{"formula": "tetragonal Ca4Mg5Sc", "sg": "P4/mmm", "xc": "mBEEF", "remark": "doubtful: it includes the strain energy of another functional's geometry", "formation energy [eV per atom]": -0.05}
{"formula": "hexagonal AlZn7", "sg": "P-6m2", "case": "Cd atom occupying a Zn lattice site (site 3 of 3), on 1 of 21 sublattice sites", "xc": "hybrid DFT (HSE06)", "density of states within about 0.4 eV of the Fermi level [states/eV per atom]": 0.181}
{"formula": "monoclinic Cu2SnTe3", "sg": "Cm", "xc": "DFT (r2SCAN)", "lattice constant a [Å]": 7.483, "lattice constant b [Å]": 12.98, "lattice constant c [Å]": 4.363}
{"formula": "ScSbTe", "sg": "I4/mmm", "case": "(100) surface, 6.2 Å film", "xc": "WC", "remark": "doubtful: it includes the strain energy of another functional's geometry", "surface energy [J/m²]": 0.88}